DFT results

thortveitite-type Sc2Ge2O7 (space group C2/m), W substituting for Sc, 1 in 8 by DFT-HSE06 -> calculated widest gap in the density of states around E_F 3.555 eV, calculated ε(lowest unoccupied) − ε(highest occupied) 2.310 eV, total magnetization of the cell 3 Bohr magnetons
TlLa2NaTe4 (space group P2/m), Cd_{Tl} center, 1 in 4 by DFT-HSE06 (remark: doubtful: a hybrid seldom loses a moment, so this one has probably kept a false state from its start) -> calculated widest gap in the density of states around E_F 1.160 eV, calculated ε(lowest unoccupied) − ε(highest occupied) 0.000 eV, total magnetization of the cell 0.000 Bohr magnetons, highest spin magnetic moment among all atomic sites 0.000 Bohr magnetons
MgCd2ZnSe4 (space group P-42m), neutral Mg-on-Zn antisite, 32-atom cell by DD-r2SCANH -> calculated widest gap in the density of states around E_F 2.716 eV, calculated ε(lowest unoccupied) − ε(highest occupied) 2.716 eV
Te (tellurium) (space group P3121) by DFT-HSE06 -> calculated widest gap in the density of states around E_F 0.852 eV, calculated ε(lowest unoccupied) − ε(highest occupied) 0.852 eV [experiment: band gap 0.33 eV (0 K)]